Simulation summary

orthorhombic WMo3Se8 in No. 25, +1.5% biaxial strain in the (010) plane | GFN1-xTB (tight binding) (remark: doubtful: it relaxed to a cell whose proportions differ from the given one's by over 8%) | mean electron mass: 0.99 electron masses
rhombohedral InGaSSe in No. 160, +1.5% uniaxial strain along [11-20] | DFT-LDA | mean electron mass: 0.11 electron masses